Computed values

According to a mean-field microkinetic model on rev-vdW-DF2 (worse than guessing on published processes), thermal ALD of NiSi2 on Si-terminated NiSi2(111) from Ni(tmeda)Cl2, then SiHCl3, then H2 (doses: 10 Pa for 2 s then 100 Pa for 10 s then 100 Pa for 10 s, with 5 s purges, tmeda: tetramethylethylenediamine) (remark: this model missed its lab check; growth from the precursor alone may be false; the model has no sink for the precursor's carbon, so any that stays limits growth; some by-products' volatility is assumed; saturation is unsure, as dense layers rebuild the surface; self-limited growth, off the film's composition; the amount may depend on the film's assumed reach) has a net growth per cycle (GPC) of Ni at 400 °C of 9.7 atoms/nm² and a net growth per cycle (GPC) of Si at 400 °C of 4.9 atoms/nm².
At the HSE06 + transition-state theory with a kT/h prefactor level, an O vacancy in the near-interface region of crystalline monoclinic HfO2(001) on amorphous SiO2 (5.9 Å into the monoclinic HfO2 from interface 1, total charge 0, reaction: among the atoms of the O vacancy + H2, a step that breaks Hf-H, Hf-H and Hf-H and forms Hf-H and Hf-H) (remark: one path at one site in one model; a more direct path may be much lower; not checked against measurements) shows a log10 kf (kf in s⁻¹, ZPE-corrected) at 125 °C of 10.5 and a log10 kf (kf in s⁻¹, ZPE-corrected) at 400 °C of 11.7.
At the r²SCAN+rVV10 level, the etch step (*Ge)3GeCl + H2O(g) → (*Ge)3Ge(OH) + HCl(g) (H2O replacing Cl) on Ge(111) surface with each topmost Ge atom bonded to one Cl atom (computational cell spanning 1.25 nm² in the surface plane) shows a μ⊥(TS) − μ⊥(initial surface) per cell, positive toward the vacuum of -0.02 e Å, a transition-state Hirshfeld charge of the reacting germanium atom of 0.17 e, a transition-state Hirshfeld charge of the reacting chlorine atom of -0.22 e, a transition-state Hirshfeld charge of the reacting oxygen atom of -0.19 e, a transition-state Hirshfeld charge of the reacting hydrogen atom of 0.07 e and a change in outward dipole moment per cell after the reaction step and removal of any gaseous product, relative to the surface before the step of 0.04 e Å.
At the rev-vdW-DF2 level, aluminum–ligand bond scission Al(CH3CH(CH2)CH3)Cl2* → AlCl2* + CH3CH(CH2)CH3* on Al/Ni-terminated NiAl(110) (remark: this method missed its lab check) shows an activation energy from the adsorbed reactant of 0.74 eV and a saddle-point energy with respect to the gaseous reactant of -1.04 eV.